Simulation summary

Formula; System; Theory; Remark; Initial-state contribution to the Zn 1s binding energy shift from the average over Zn atoms in the defect-free film [eV]; Initial-state Zn 1s core-level binding energy shift relative to the same atom in the defect-free structure [eV]
amorphous ternary oxide containing gallium and zinc in a mole ratio of 1 to 1; "Zn atom (bonded to 4 O; 3.69 Å from the defect) at an O vacancy (charge 0; the missing O was bonded to 2 Ga and 1 Zn; nearest metals Ga at 1.2 Å, Ga at 1.7 Å, Zn at 2.7 Å, Ga at 3.1 Å and Zn at 3.3 Å)"; r2SCAN; "not checked against measurements; a learned potential made the glass; with the core hole its sign may differ"; 0.21; -0.11
amorphous ternary oxide containing gallium and zinc in a mole ratio of 1 to 5; "Zn atom (bonded to 3 O; to 4 O without the defect; 2.43 Å from the defect) at an O vacancy holding one H (charge +1; as H on metal; the missing O was bonded to 5 Zn; nearest metals Zn at 2.1 Å, Zn at 2.1 Å, Zn at 2.4 Å, Zn at 2.4 Å and Zn at 2.8 Å)"; r2SCAN; "not checked against measurements; a learned potential made the glass; without the cell's charged background, about 0.2 eV higher per unit of positive charge; with the core hole its sign may differ"; 1.11; 0.94
amorphous Ga-Zn oxide (Ga:Zn = 1:2); "Zn atom (with a share of the trapped electrons; neighbours O at 1.94, 2.02 and 2.20 Å; nearest metal Ga at 2.60 Å; 1.49 Å from the defect) at an O vacancy (charge 0; the missing O was bonded to 1 Ga and 3 Zn; nearest metals Zn at 1.5 Å, Ga at 1.7 Å, Zn at 2.2 Å, Zn at 2.2 Å and Zn at 3.3 Å)"; r2SCAN; "not checked against measurements; a learned potential made the glass; with the core hole its sign may differ"; 0.62; 0.97
amorphous ternary oxide containing indium and zinc in a mole ratio of 1 to 2; "Zn atom (bonded to 4 O; 2.99 Å from the defect) at interstitial H (charge +1; as a hydroxyl; nearest metals Zn at 2.4 Å, Zn at 2.5 Å, Zn at 2.5 Å, In at 2.6 Å and Zn at 2.6 Å)"; r2SCAN; "not checked against measurements; a learned potential made the glass; without the cell's charged background, about 0.2 eV higher per unit of positive charge; with the core hole its sign may differ"; 0.23; 0.17
amorphous ternary oxide containing indium and zinc in a mole ratio of 1 to 1; "Zn atom (bonded to 3 O; to 4 O without the defect; 2.35 Å from the defect) at an O vacancy (charge 0; the missing O was bonded to 1 In and 3 Zn; nearest metals In at 1.9 Å, Zn at 2.0 Å, Zn at 2.3 Å, Zn at 2.4 Å and In at 2.9 Å)"; r2SCAN; "not checked against measurements; a learned potential made the glass; it may ionize in a larger cell; with the core hole its sign may differ"; 0.90; 0.68
amorphous ternary oxide containing indium and zinc in a mole ratio of 1 to 3; "Zn atom (with a share of the trapped electrons; neighbours O at 2.01, 2.02 and 2.04 Å; nearest metal Zn at 2.45 Å; 3.51 Å from the defect) at interstitial H (charge -1; as a hydroxyl; nearest metals Zn at 2.5 Å, Zn at 2.6 Å, Zn at 2.7 Å, Zn at 2.7 Å and Zn at 2.8 Å)"; r2SCAN; "not checked against measurements; a learned potential made the glass; it may ionize in a larger cell; metals trap two of the electrons, and in HSE06 such forms are almost never as stable as charge +1; includes a lasting rearrangement of the glass; without the cell's charged background, about 0.2 eV higher per unit of positive charge; with the core hole its sign may differ"; 0.78; 0.39